First-principles data

crystal; symmetry; system; method; calculated E_gap [eV]
Be2Zn3SSe4; I-4m2; (100) surface, 5.7 Å thick film; r2SCAN; 2.0